DFT results

KTlS2 (I4/mcm) was studied in r²SCAN, where its r2SCAN high-frequency relative permittivity equals 5.42.